Computed values

compound & symmetry & case & observed & method & remark & result \\
\hline
Hf2SnPtSe8 & P2/m & - & - & HSE06+D3(BJ) & - & lowest optical phonon at the zone centre (negative if imaginary) -60.38 cm⁻¹ \\
ScTlS2 & #166 & - & - & vdW-DF3-opt1 & without LO-TO splitting & highest zone-center phonon frequency 310 cm-1 \\
Rb3AuC4N4 & #161 & - & - & GGA-PBEsol & - & shear modulus (Hill average) 4.62 GPa; Young's modulus (Hill average) 12.41 GPa; elastic constant C11 17.16 GPa; elastic constant C12 7.23 GPa; elastic constant C13 12.20 GPa \\
Na3H2F & #71 & - & - & LDA & - & calculated band gap 3.48 eV \\
LiCa2PSe & P4/mmm & - & - & PET-OMat-S (machine-learned potential) & - & shear modulus (Hill average) 20.20 GPa; Young's modulus (Hill average) 51.49 GPa; elastic constant C11 104.8 GPa; elastic constant C12 19.75 GPa; elastic constant C13 3.36 GPa; elastic constant C33 84.77 GPa \\
germanium diselenide & #122 & -3% equibiaxial strain in (110) & unstrained GeSe2 (amorphous): optical gap 2.25 eV & r2SCAN+D3(BJ)-ATM & - & calculated band gap 1.93 eV \\
ScPt2Al3 & #191 & with the lattice vectors of YPt2Al3 & - & HSE06 & - & calculated band gap 0.00 eV \\
LaCd3Al2 & #191 & - & - & GAM & - & volume 23.0 Å³/atom \\
ZnTeO4 & #13 & +3.6% equibiaxial strain in (010) & - & GGA-PBEsol & - & volume 11.6 Å³/atom \\
Pb4ZnCuO6 & C2/m & on the lattice of Ba4ZnCuO6 & - & AM05 & doubtful: the run may have ended in a false, metastable or unconverged electronic or spin state & net magnetic moment 0.00 μB/atom \\
ZrTaNb2 & #225 & - & - & SCAN+rVV10 & - & formation energy 0.08 eV/atom \\
InAl3As2Sb2 & #160 & - & - & r2SCAN+SOC & - & volume 27.5 Å³/atom \\